BaPuBr<sub>4</sub> (space group C2/c); r2SCAN+rVV10; site-resolved magnetic moment (Pu) 5.47 μB
Sc<sub>3</sub>Hf<sub>3</sub>MnTe<sub>2</sub> (space group P-62m); r²SCAN; site-resolved magnetic moment (Sc) 0.08 μB; site-resolved magnetic moment (Mn) 2.75 μB
MnGaRuO<sub>6</sub> (space group P4<sub>2</sub>nm); r2SCAN+U; site-resolved magnetic moment (Mn) 2.55 μB; site-resolved magnetic moment (Ru) -1.50 μB
AlCrSnO<sub>6</sub> (space group P4<sub>2</sub>nm); r2SCAN+U; site-resolved magnetic moment (Cr) 1.20 μB
Hg<sub>2</sub>TcF<sub>5</sub> (space group C2/m); r2SCAN+rVV10; site-resolved magnetic moment (Tc) 1.81 μB
Y<sub>4</sub>RuGa (space group C2/c); r²SCAN; site-resolved magnetic moment (Ga) -0.05 μB
SrY<sub>3</sub>Fe (space group Pm-3m); r²SCAN; site-resolved magnetic moment (Sr) 0.06 μB; site-resolved magnetic moment (Y) 0.17 μB; site-resolved magnetic moment (Fe) -1.63 μB
C<sub>13</sub>H<sub>13</sub>CuKN<sub>2</sub>O<sub>3</sub>S (space group P-1); r2SCAN+rVV10; site-resolved magnetic moment (Cu) 0.63 μB
Sc<sub>2</sub>Co<sub>3</sub>Si (space group R-3m); r²SCAN; site-resolved magnetic moment (Sc) -0.19 μB; site-resolved magnetic moment (Co) 1.16 μB
MgPd<sub>14</sub>Pt (space group P4/mmm); r²SCAN; site-resolved magnetic moment (Pt) 0.41 μB
MnAu<sub>4</sub>Zn<sub>3</sub> (space group I4/mmm); r²SCAN; site-resolved magnetic moment (Mn) 4.15 μB
CuSnF<sub>6</sub> (space group C2/c); r²SCAN; site-resolved magnetic moment (Cu) 0.80 μB